First-principles data

the study of doping limits (r2SCAN, against HSE06's band edges) run on HgCd4S5 (R3m) finished: n-type Fermi-level limit below E_C = -0.48 eV, E_F − E_V at the p-type doping limit = 0.21 eV